Computed values

gaseous Co(cyclo[C(CH2CH2)CHCHCHCH])(EtCp) was studied in ωB97M-V//ωB97X-D3(BJ) (remark: a species has a lower, rearranged form), where its ground-state spin multiplicity equals 3. gaseous Pt(OH)(Me-amd)⁺ (cation of: (N,N'-dimethylacetamidinato)(hydroxo)platinum) was studied in ωB97M-V//ωB97X-D3(BJ), where its ground-state spin multiplicity equals 2. Within ωB97M-V//ωB97X-D3(BJ), gaseous Ru(cyclo[CHCHCHCHN])(Si(OH)3) is found to have a ground-state spin multiplicity of 1. Within ωB97M-V//ωB97X-D3(BJ), gaseous Fe(cod)⁺ (cation of: (1,5-cyclooctadiene)iron) is found to have a ground-state spin multiplicity of 4. gaseous CoCp(vtms)⁺ (cation of: (cyclopentadienyl)(vinyltrimethylsilane)cobalt) was studied in ωB97M-V//ωB97X-D3(BJ) (remark: a ground state's spin is unsure), where its ground-state spin multiplicity equals 4. Within ωB97M-V//ωB97X-D3(BJ), gaseous RuCl2I2 (remark: a ground state's spin is unsure) is found to have a ground-state spin multiplicity of 1. gaseous MoCl3I2 was studied in ωB97M-V//ωB97X-D3(BJ), where its ground-state spin multiplicity equals 2. gaseous V(tBu)Cl3⁻ (rearranged, anion of: (tert-butyl)trichlorovanadium) was studied in ωB97M-V//ωB97X-D3(BJ), where its ground-state spin multiplicity equals 3. Within ωB97M-V//ωB97X-D3(BJ), gaseous Mo(SiH2ClO)Cl4 is found to have a ground-state spin multiplicity of 2. gaseous W(OH)2Br3 was studied in ωB97M-V//ωB97X-D3(BJ), where its ground-state spin multiplicity equals 2.